Calculated properties

- Ru(0001)/BaHI(001) stack: r²SCAN+rVV10 with HSE06 band edges (remark: this method failed a lab check: a barrier's change between two metals on one substrate) n-type Schottky barrier 1.16 eV, p-type Schottky barrier 2.34 eV
- WSTe on ZrS2: r²SCAN+rVV10 with HSE06 band edges (remark: unreliable, as it has next to no gap; this method failed a lab check: barrier for holes) valence band step from WSTe to ZrS2 -1.78 eV
- B5CoTa3 (R32): r²SCAN magnetization M 0.00 μ_B/atom
- Ca2SnS4 (Pnma): r²SCAN incompressibility 42 GPa
- Hf-terminated SrHfO3(101) (orthorhombic perovskite type)/W(110) interface: r²SCAN+rVV10 interfacial separation 1.79 angstrom
- IrRh on HfO2: r²SCAN (remark: a learned potential made the glass; this method failed a lab check: effective work function on HfO₂) Φm,eff 4.82 eV
- SrN2O6(111)/SrZn2As2(0001) interface: r²SCAN+rVV10 separation work 0.283 J/m^2, shortest interfacial contact distance 2.22 angstrom, interface dipole potential step ΔV -0.0954 eV
- AgCl(100)/SrZnF4(001) interface: r²SCAN+rVV10 separation work 0.647 J/m^2, shortest interfacial contact distance 2.41 angstrom, interface dipole potential step ΔV -0.0802 eV
- KLaO2(0001)/Ca4P2O(001) interface, fit 2: r²SCAN+rVV10 separation work 0.213 J/m^2, shortest interfacial contact distance 3.33 angstrom, interface dipole potential step ΔV -0.692 eV
- Ca4Bi2O(001)/BeS(110) stack: r²SCAN+rVV10 with HSE06 band edges valence band step from BeS to Ca4Bi2O 3.22 eV, conduction band step from BeS to Ca4Bi2O 0.0641 eV
- Nb6C5(11-1)/SrS(100) interface: r²SCAN+rVV10 (remark: this method failed a lab check: work of separation) separation work 1.13 J/m^2
- WTeS/MoTeS heterobilayer: r²SCAN+rVV10 with HSE06 band edges conduction band step from MoTeS to WTeS 0.321 eV
- PdS2/MoSTe heterobilayer: r²SCAN+rVV10 with HSE06 band edges conduction band step from MoSTe to PdS2 -0.677 eV
- CsF(100)/ZnRh2O4(100) stack: r²SCAN+rVV10 with HSE06 band edges valence band step from ZnRh2O4 to CsF -1.71 eV, conduction band step from ZnRh2O4 to CsF 2.70 eV
- Gd/Cd2SeTe(001) metal-semiconductor junction: r²SCAN with HSE06 band edges (remark: this method failed a lab check: a barrier's change between two contacts on one III–V crystal; this method failed a lab check: a barrier's change between two nitrides or other such compounds on Si or Ge; 4f levels left out) n-type Schottky barrier -0.0678 eV, p-type Schottky barrier 1.16 eV
- rock-salt ZnS (Fm-3m): r²SCAN magnetization M 0.00 μ_B/atom